## product complex of the gas-phase reaction Si(CH3)3(N(CH3)2) + HOSiH2OSiH2OH → Si(CH3)3(OSiH2OSiH2OH) + HN(CH3)2, singlet; second reactant: a molecular model of a pair of neighbouring silanols; surface modeled: silica
ωB97X-D3(BJ) results
entropy at 298 K and 1 bar relative to the separated reactants: -191.0 J/(mol K)
total Hirshfeld charge on the first reactant's atoms: 0.25 e

## α-cristobalite SiO2(101) with 4.9 single silanols per nm², band of the antisymmetric C-H stretch of CH3 bonded to C (the lower in wavenumber of 2 such; 2 modes per cell) at the reacting site after the step O-H* + Hf(MeCp)2Me(OMe) → O-Hf(MeCp)2(OMe)* + CH4, 1.6 nm² cell
r²SCAN+rVV10 results
remark: such values missed their lab check in r2SCAN+rVV10; the product may have lower forms
harmonic wavenumber (intensity-weighted mean): 3086 cm-1
anharmonic wavenumber (Morse estimate): 2961 cm-1
harmonic wavenumber with D in place of H: 2282 cm-1